Calculated properties

Q: What does r2SCAN+rVV10 give for a vacuum-separated HfO2 (101) slab containing 8 cation planes and constructed from the non-centrosymmetric orthorhombic structure (space group Pca2_1) (polar axis c, with 3 × (O added as a peroxide) on each face per 36 Å² cell) (remark: not checked against measurements; it may have no barrier to the lower form; only metastable; the k-mesh can miss a band edge)?
A: The electron affinity (from the bulk band edge, polarization's positive face) is 1.64 eV and the electron affinity (from the bulk band edge, polarization's negative face) is 4.51 eV.